With transition-state theory on ωB97M(2)//PBE0-D3(BJ), we obtain for the gas-phase reaction MoCpMe(CO)3 + H2 → MoCpH(CO)3 + CH4 (remark: not checked against measurements; oxidative addition wasn't searched) a log10 of the pseudo-first-order rate constant in s⁻¹ at 100 Pa of co-reactant and 200 °C of -18.0, a log10 of the pseudo-first-order rate constant in s⁻¹ at 100 Pa of co-reactant and 300 °C of -14.0 and a log10 of the pseudo-first-order rate constant in s⁻¹ at 100 Pa of co-reactant and 400 °C of -11.2. Calculations on the gas-phase reaction Sc(NEtMe)3 + NH3 → Sc(NH2)(NEtMe)2 + HNEtMe with transition-state theory on r2SCAN-D4//PBE0-D3(BJ) (remark: not checked against measurements; the saddle lies below the separated products; the reactants first form a complex; the barrier from the reactants' complex may be much higher; at the collision or kT/h limit) yield a log10 of the pseudo-first-order rate constant in s⁻¹ at 100 Pa of co-reactant and 400 °C of 6.9. With transition-state theory on CCSD(T)//PBE0-D3(BJ), we obtain for the gas-phase reaction SiH2(NHtBu)2 + H2O → SiH(NHtBu)2(OH) + H2 (remark: not checked against measurements; the barrier from the reactants' complex may be much higher) a log10 of the pseudo-first-order rate constant in s⁻¹ at 100 Pa of co-reactant and 200 °C of -12.4, a log10 of the pseudo-first-order rate constant in s⁻¹ at 100 Pa of co-reactant and 300 °C of -9.9 and a log10 of the pseudo-first-order rate constant in s⁻¹ at 100 Pa of co-reactant and 400 °C of -8.2. Calculations on the gas-phase reaction Mo(acac)3 + NH3 → Mo(NH2)(acac)2 + Hacac (acac: acetylacetonato) with transition-state theory on PBE0-D3(BJ) (remark: not checked against measurements; the saddle lies below the separated products; the barrier from the reactants' complex may be much higher) yield a log10 of the pseudo-first-order rate constant in s⁻¹ at 100 Pa of co-reactant and 200 °C of -10.9, a log10 of the pseudo-first-order rate constant in s⁻¹ at 100 Pa of co-reactant and 300 °C of -8.5 and a log10 of the pseudo-first-order rate constant in s⁻¹ at 100 Pa of co-reactant and 400 °C of -6.7.